Computed values

| formula | space group | system | functional | remark | result | measured |
|---|---|---|---|---|---|---|
| tantalum oxide Ta₂O₅ | Cmmm | [100] axis strained by +3%, remaining dimensions unchanged | PBE | without LO-TO splitting | highest zone-center phonon frequency 785 cm-1 | - |
| ordered Sn₀.₅Ge₀.₅Se₀.₅Te₀.₅ | - | 2D slab, uniaxial strain of +0.8% in the sheet plane, transverse to the shortest primitive vector | PBE+D3(BJ) | - | energy relative to the unstrained cell 0.143 meV/atom; uniaxial stress, positive in tension 0.114 N/m | - |
| ordered Ga₀.₅Al₀.₅As | Pmn2₁ | - | r2SCAN | doubtful: the result may have an error that comes from the set-up or the analysis | mean electron effective mass 0.15 m_e | - |
| tausonite (TiSrO₃) | - | +0.5% uniaxial deformation along [111] | LDA | doubtful | lowest optical phonon at the zone centre (negative if imaginary) -57.65 cm⁻¹ | - |
| B2 FeCo | - | under an applied pressure of 3 GPa | LDA | - | net magnetic moment 2.12 μB/atom | FeCo (Pm-3m) at ambient pressure: saturation moment per atom = 2.5 μB (0 K) |
| ordered Ta₀.₅Nb₀.₅N | P3̄m1 | (0001) biaxial strain, ε∥ = +2.4%, ε⊥ = 0 | PET-OMAD-S (machine-learned potential) | - | energy relative to the unstrained cell 25.29 meV/atom; mean in-plane stress, positive in tension 15.32 GPa | - |
| aluminum boride AlB₂ | P6/mmm | - | PBEsol | - | formation energy -0.07 eV/atom | formation enthalpy = -16 kcal/mol (298 K) |
| CsKAgGaCl6 | P42/mmc | - | PET-OMat-S (machine-learned potential) | - | volume 28.1 Å³/atom | - |
| Nb3VSe6 | P6322 | +0.75% uniaxial strain along [1-100] | PBEsol | - | volume 19.4 Å³/atom | - |
| ordered Hf₀.₅Ti₀.₅Se₂ | - | 2D slab | AM05 | doubtful | density of states within about 0.2 eV of the Fermi level 0.178 states/eV per atom | - |
| low quartz (SiO₂) | - | - | PBE | - | lowest optical phonon at the zone centre (negative if imaginary) 113.0 cm⁻¹; mean electronic relative permittivity 2.418 | electronic permittivity = 2.4 (α-quartz) |
| ordered PbSe₀.₇₅Te₀.₂₅ | C2/m | biaxially strained by -0.75% in the (100) plane | PBEsol | - | energy relative to the unstrained cell 0.735 meV/atom; mean in-plane stress, positive in tension -0.518 GPa | - |